Crystal, Symmetry, Theory, Remark, Result
Au3 Ba2 Ga1 Sn4, P-4m2, r²SCAN, -, interband contribution to ε2 at 3 eV 12; interband contribution to ε2 at 5 eV 6.0
Rb3AgGe4, Pmmn, r²SCAN, -, average net Bader charge per Rb atom 0.77 e; average net Bader charge per Ag atom -0.31 e; average net Bader charge per Ge atom -0.50 e
Ga1 In2 Ir2, Ibam, r²SCAN, -, optical reflectivity R at 450 nm 38 %; optical reflectivity R at 550 nm 43 %; optical reflectivity R at 633 nm 46 %; optical reflectivity R at 650 nm 47 %
Pd5 Sn1, Cmmm, r²SCAN, -, shortest Pd–Pd bond length 2.77 angstrom; minimum Pd–Sn interatomic distance 2.77 angstrom
Ag3 Al4, Imm2, r²SCAN, -, plasma frequency ωp 7.60 eV; root-mean-square Fermi velocity 10.3 ×10⁵ m/s; ρλ 9.34 ×10⁻¹⁶ Ω m²; min. plasma freq. 7.22 eV; largest principal plasma frequency 8.19 eV; ρ × λ (best axis) 8.39 ×10⁻¹⁶ Ω m²
Rb2MnI6, Fm-3m, r2SCAN+U+rVV10, -, minimum Mn–I interatomic distance 2.76 angstrom; minimum Rb–I interatomic distance 3.95 angstrom
K3SnAs3, Cm, r2SCAN+rVV10, -, electron occupation of the 3p subshell per potassium atom 6.0; occupied K 3p band center relative to the Fermi level -15.12 eV; electron occupation of the 5s subshell per tin atom 1.6; occupied Sn 5s band center relative to the Fermi level -6.82 eV; electron occupation of the 5p subshell per tin atom 2.5; electron occupation of the 4s subshell per arsenic atom 1.7
K2 Li2 Te4 Th1, C2/m, r2SCAN+rVV10, -, average net Bader charge per K atom 0.81 e; average net Bader charge per Li atom 0.87 e; average net Bader charge per Th atom 2.05 e; average net Bader charge per Te atom -1.35 e
Ag1 Cr1 F8 Li2, Cmmm, r2SCAN+U, -, electron occupation of the 4d subshell per silver atom 9.3; Ag 4d-band center vs. VBM (occupied states) -2.18 eV; electron occupation of the 3d subshell per chromium atom 3.7; Cr 3d-band center vs. VBM (occupied states) -3.91 eV; electron occupation of the 2p subshell per fluorine atom 5.6; F 2p-band center vs. VBM (occupied states) -3.48 eV
Cl6 Ga1 Sb1, P2_1/c, r2SCAN + SOC, -, electronic band gap at the r2SCAN+SOC level 3.98 eV
Mn1 O6 W1 Zn1, P4_2nm, r2SCAN+U, -, elastic stiffness C11 274 GPa; elastic stiffness C12 188 GPa; elastic stiffness C13 145 GPa; elastic stiffness C33 412 GPa; elastic stiffness C44 94.3 GPa; elastic stiffness C66 187 GPa
S3 Sb2, R-3m, r2SCAN+rVV10, -, elastic stiffness C11 101 GPa; elastic stiffness C12 31.2 GPa; elastic stiffness C13 18.3 GPa; elastic stiffness C33 37.7 GPa; elastic stiffness C44 17.0 GPa; elastic stiffness C14 -8.0 GPa
CH3CsN2O, P2_12_12_1, r2SCAN+rVV10, -, electron effective mass along the c axis 0.57 mₑ; me*[100] 0.97 mₑ; conduction-band effective mass along b 1.1 mₑ
Br7 Cs3 Tl2, I4/mmm, r2SCAN+rVV10, -, interband contribution to ε2 at 0.5 eV 6.8; interband contribution to ε2 at 0.75 eV 0.83; interband contribution to ε2 at 1 eV 0.00; interband contribution to ε2 at 1.25 eV 0.00; interband contribution to ε2 at 1.5 eV 0.00; interband contribution to ε2 at 2 eV 0.75
Am2 Ge1 Mo1 O8, I-4, HSE, -, "calculated smallest direct band-gap energy Eg,dir 2.49 eV"
Rh8 Y3 Zn1, R3m, r²SCAN, -, "unscreened plasma energy of the conduction electrons 3.42 eV; minimum principal-axis bare plasma energy ħω_p,min 3.17 eV; energy of the lowest plasmon mode 10.22 eV; quasi-static Q_LSPR (−ε1/ε2) at 633 nm 0.40; opaque-surface solar absorptance α_sol 33 %; luminous transmittance of a 10 nm thick film 18 %"
Ni1 Pd1 Sc1 Zn1, F-43m, r²SCAN, -, ΔEf -0.57 eV/atom
B4 Ca1 Rh1, Cmmm, r²SCAN, -, modulus of rigidity 166 GPa; Young's modulus E 387 GPa; ν 0.17; volumetric mass density 5.09 g cm⁻³; bulk modulus B 195 GPa; universal anisotropy index (5G_V/GR + KV/KR − 6) 0.07
Ba2 Cr1 Se3, Pnma, r2SCAN+rVV10, -, magnetic moment on the chromium atom 3.43 μB
TiNiSi-type TiPtGe, -, r²SCAN, -, DOS at EF with SOC 0.12 per eV per atom
C12H16Cl4N2O6Pd, P-1, r2SCAN+rVV10, -, minimum H–O interatomic distance 0.97 angstrom; minimum N–H interatomic distance 1.03 angstrom; minimum H–C interatomic distance 1.08 angstrom; minimum C–O interatomic distance 1.22 angstrom; shortest C–C bond length 1.38 angstrom; minimum H–Cl interatomic distance 2.24 angstrom
Ca2 Mn1 O6 Sb1, P-1, r2SCAN+U, -, minimum Mn–O interatomic distance 1.93 angstrom; minimum Sb–O interatomic distance 1.95 angstrom; minimum Ca–O interatomic distance 2.33 angstrom
YAl3Ge3, R-3, r²SCAN, -, product of resistivity and electron mean free path along the least favourable axis 119 ×10⁻¹⁶ Ω m²
Ir1 Mn2 S4, P4_122, r²SCAN, "With all its spins parallel, the crystal lies 46 meV per spin above this order in r2SCAN, which is far more than in the model. So its spins don't follow the model, and none of these values can be relied on", Curie–Weiss temperature -178 K